Calculated properties

With DFT (r2SCAN), we obtain for Hf5N4 in I4/m a shear modulus of 129 GPa and a Young's modulus of 329 GPa.
With DFT (r2SCAN), we obtain for B2AsP in P3m1 a shear modulus of 155 GPa and a Young's modulus of 348 GPa.
Calculations on Y6Hf5N9 in R-3m with DFT (r2SCAN) yield a shear modulus of 132 GPa and a Young's modulus of 320 GPa.
Calculations on GaAlN2 in P3m1 with r2SCAN+rVV10 yield a shear modulus of 122 GPa and a Young's modulus of 306 GPa.
With DFT (r2SCAN), we obtain for CaNi4Ga in Cmmm a shear modulus of 66 GPa and a Young's modulus of 171 GPa.
Calculations on BaTa36Re10P4 in P4/mmm with r2SCAN+rVV10 yield a shear modulus of 92 GPa and a Young's modulus of 237 GPa.
Calculations on UCr4C4 in I4/m with DFT (r2SCAN) yield a shear modulus of 118 GPa and a Young's modulus of 293 GPa.
With DFT (r2SCAN), we obtain for Cs2Mn2ZnAlAs4 in C222 a shear modulus of 21 GPa and a Young's modulus of 51 GPa.
With DFT (r2SCAN), we obtain for MgB2C2 in Cmce a shear modulus of 112 GPa and a Young's modulus of 274 GPa.
Calculations on AgVO4 in C2/c with r2SCAN+U yield a shear modulus of 26 GPa and a Young's modulus of 64 GPa.
Calculations on La4Ta2O11 in P4_2/n with DFT (r2SCAN) yield a shear modulus of 41 GPa and a Young's modulus of 110 GPa.
Calculations on Li2Sc3Zr5N9 in Pm with DFT (r2SCAN) yield a shear modulus of 152 GPa and a Young's modulus of 365 GPa.